Simulation summary

Ca2Si in Fm-3m by HISS (remark: without LO-TO splitting) → highest optical phonon frequency at Γ 229 cm-1